{"compound": "Ca4CuGa", "space_group": "No. 97", "system": "neutral O interstitial, relative to the pure elements, supercell of 24 atoms", "method": "DFT (PBEsol)", "formation energy [eV]": -5.19}
{"compound": "MnBi2GeS6", "space_group": "No. 146", "system": "neutral antisite Mn on the Bi sublattice (site 2 of 2), relative to the pure elements, supercell of 30 atoms", "method": "rMS-RPBEl", "remark": "not the ground state; doubtful: it includes the strain energy of another functional's geometry", "formation energy [eV]": -0.59}